Computed values

| crystal | space group | system | theory | E_vac − EF [eV] |
|---|---|---|---|---|
| RuRh | - | thin (10-11)-oriented layer, ~9 Å thick ({20-21} of the parent hexagonal lattice) | GGA-PBEsol | 4.8 |
| Hf2CoN2(001) | I4/mmm, No. 139 | 5.8-Å-thick slab | rMS-RPBEl | 2.8 |